Pt on Si's site in 4H-SiC in P63mc (4H polytype, charge 0, spin 1, on the hexagonal site of Si, about Cs symmetry, nucleus: C with 4 Si at 1.88 to 1.89 Å, 4.75 Å from the atom with the most spin, mean of 2 alike) was studied in HSE (remark: the ground state is unsure), where its smallest-magnitude principal value of the ¹³C hyperfine tensor equals 5.45 MHz, its ¹³C hyperfine tensor eigenvalue with the second-largest absolute value equals 5.48 MHz, its principal ¹³C hyperfine coupling constant of largest magnitude equals 8.69 MHz and its core-polarization contribution to the ¹³C isotropic hyperfine coupling constant equals -0.94 MHz.